## gadolinium-doped HfO2 in the polar Pca2_1 phase, Gd on 6.25% of cation sites with compensating V_O on 1.56% of O sites, film orientation (111), biaxial strain -1%, one Hf30Gd2O63 SQS, switching path: uniform, via Pbcm, oxygen through the cation planes
r2SCAN meta-GGA results
remark: not checked against measurements
polarisation switching barrier: 166.0 meV per formula unit
relative energy of the reversed state (initial state = 0, dopants not redistributed): 6.8 meV per formula unit
c-axis spontaneous polarization, half the polarization change on switching: 67.4 μC/cm2

## cation-codoped polar orthorhombic Hf0.5Zr0.5O2 containing La (6.25% of cation sites) and Ta (6.25% of cation sites), film orientation (001), biaxial strain +2%, one Hf14Zr14La2Ta2O64 SQS, switching path: uniform, via Pbcm, oxygen through the cation planes
r2SCAN+rVV10 results
remark: not checked against measurements
polarisation switching barrier: 151.9 meV per formula unit
relative energy of the reversed state (initial state = 0, dopants not redistributed): 0.6 meV per formula unit
c-axis spontaneous polarization, half the polarization change on switching: 72.3 μC/cm2

## Ga and Lu co-doped wurtzite AlN (12.5% and 12.5% of cation sites, respectively), zero stress, single Al36Ga6Lu6N48 SQS, lowest-energy unconstrained switching path found, 48 f.u. reversed
r2SCAN+rVV10 results
remark: not checked against measurements
polarisation switching barrier: 79.9 meV per formula unit

## Ga and La co-doped wurtzite AlN (4.17% and 4.17% of cation sites, respectively), zero stress, single Al44Ga2La2N48 SQS, lowest-energy unconstrained switching path found, 48 f.u. reversed
DFT-LDA results
remark: not checked against measurements
polarisation switching barrier: 84.2 meV per formula unit